DFT results

tetragonal BaSc$_2$HfO$_6$ (barium scandium hafnium oxide) (P4/mmm, tetragonal) / PBEsol / theoretical density: 6.557 g/cc / average nearest-neighbour interatomic distance: 2.130 Å / unit-cell parameter a: 3.955 Å / c-axis length: 8.125 Å / Sc-site bond length averaged over the 6 nearest neighbours: 2.019 Å
GaAl2As3 (P3m1) / PBEsol / cell volume per atom: 22.9 A^3/atom